With mBEEF, we obtain for Mn2YSi2 (I4/mmm) a theoretical band gap of 0.00 eV. With HSE06, we obtain for ScLu$_{2}$AlO$_{6}$ (C2/m) a theoretical band gap of 5.56 eV. Calculations on ordered MgSiPSb$_{0.5}$As$_{0.5}$ (P1) with HSE06 yield a theoretical band gap of 1.58 eV. Calculations on Li2Ba2ZrS5 (C2/m) (-0.5% biaxial strain in the (001) plane) with evGW0@r2SCAN yield a theoretical band gap of 2.49 eV. Calculations on CdVO$_{3}$ (Cmcm) with HSE06 yield a theoretical band gap of 2.95 eV. With HSE12, we obtain for PtSiGe (Pmn2$_{1}$) a theoretical band gap of 0.00 eV. With HSE06, we obtain for HfNb$_{4}$Mo (Amm2) a theoretical band gap of 0.00 eV. With optB88-vdW, we obtain for tetragonal BaTiN2 (I-42d) (at 20 GPa) a theoretical band gap of 1.91 eV. With r2SCAN+rVV10, we obtain for Hf$_{3}$Ru$_{2}$Co (P4/mmm) a theoretical band gap of 0.00 eV. With BEEF-vdW, we obtain for KTlTe$_{2}$ (I4/mcm) (remark: doubtful: the gap is so narrow that the bands may be crossed or inverted) a theoretical band gap of 0.06 eV. Calculations on GaIn4As3P2 (R3m) (at 1 GPa) with PBEsol yield a theoretical band gap of 0.00 eV. Calculations on SO2 (Aea2) with r2SCAN+D3(BJ) yield a theoretical band gap of 2.89 eV. With HSE06, we obtain for YInCO (P6$_{3}$mc) a theoretical band gap of 1.99 eV. With evGW0@r2SCAN, we obtain for Ba$_{2}$SrPbSe$_{4}$ (P2/m) (+2.25% biaxial strain in the (001) plane) a theoretical band gap of 3.12 eV. With r2SCAN, we obtain for Rb$_{3}$BAs$_{2}$ (C2/c) (+3.6% shear strain between [001] and [010]) a theoretical band gap of 1.81 eV. With mBEEF, we obtain for ordered CdSiP$_{0.5}$Sb$_{0.5}$As (C2) (-1% uniaxial strain along [010]) a theoretical band gap of 1.13 eV. With HSE06, we obtain for BeHg$_{3}$TeS$_{3}$ (R3m) (-0.8% uniaxial strain along [1-100]) a theoretical band gap of 1.20 eV. Calculations on MgTaSb (P4/nmm) with WC yield a theoretical band gap of 0.00 eV. With HSE03, we obtain for Sr$_{3}$InO (Pm$\bar{3}$m) a theoretical band gap of 0.00 eV. With HISS+SOC, we obtain for BeZnI$_{4}$ (I222) a theoretical band gap of 4.28 eV. With HSE12s, we obtain for MnSnAl (P42/mmc) a theoretical band gap of 0.00 eV. Calculations on ordered In$_{0.75}$Ga$_{0.25}$P$_{0.75}$As$_{0.25}$ (Pm) (at 2 GPa) with SCAN yield a theoretical band gap of 0.87 eV. With AM05+SOC, we obtain for IrGa$_{2}$ (Fm$\bar{3}$m) a theoretical band gap of 0.00 eV. With MN12-SX, we obtain for RuPSe (P21/c) (+0.75% biaxial strain in the (001) plane) a theoretical band gap of 0.94 eV.